* tetragonal HgAg₂GeTe₄ (I4̄2m): r2SCAN+D4 magnetic moment 0.0 μB per atom
* Y2NiS5 (P21/m): r2SCAN+rVV10 magnetic moment 0.0 μB per atom
* monoclinic SnMg₄O₅ (C2): r2SCAN+rVV10 magnetic moment 0.0 μB per atom
* orthorhombic GaLaCa₃Sb₄ (Pmn2₁): r2SCAN magnetic moment 0.0 μB per atom
* monoclinic CrNb₅C₅ (Cm): r2SCAN magnetic moment 0.0 μB per atom
* HgCdO2 (P21/c): r2SCAN+rVV10 magnetic moment 0.0 μB per atom
* monoclinic Pd₄AgNa₇Te₈ (Cm): r2SCAN+rVV10 magnetic moment 0.0 μB per atom
* tetragonal BiPbAlGaMgLi (P4/mmm): r2SCAN magnetic moment 0.0 μB per atom
* hexagonal Na₆Cd₂O₈ (P6̄m2): r2SCAN+rVV10 magnetic moment 0.0 μB per atom
* cubic SrLiP (F4̄3m): r2SCAN magnetic moment 0.0 μB per atom
* triclinic GeB₂Se₅ (P1̄): r2SCAN+rVV10 magnetic moment 0.0 μB per atom
* orthorhombic Zr₃O₃N₂ (Cmcm): r2SCAN magnetic moment 0.0 μB per atom
* monoclinic GaScO (Pc): r2SCAN magnetic moment 0.0 μB per atom
* triclinic CaSiAs₂S₆ (P1̄): r2SCAN magnetic moment 0.0 μB per atom
* CdCr2Te2 (P-4m2): r2SCAN magnetic moment 0.0 μB per atom
* rhombohedral Be₄Ni₃Co (R3): r2SCAN magnetic moment 0.0 μB per atom